Calculated properties

A Ga atom (bonded to 4 O; 3.38 Å from the defect) at an O vacancy holding one H (charge -1; as H on metal; the missing O was bonded to 1 In, 2 Ga and 1 Zn; nearest metals Ga at 2.0 Å, Zn at 2.0 Å, Ga at 2.2 Å, In at 2.4 Å and Zn at 3.3 Å) in amorphous InGaZnO$_{4}$ was studied in LAK on r²SCAN geometries (remark: such values missed their lab check; a learned potential made the glass; it may ionize in a larger cell; metals trap two of the electrons, and in HSE06 such forms are almost never as stable as charge +1), where its quadrupole coupling C_Q of ⁷¹Ga equals -16.8 MHz.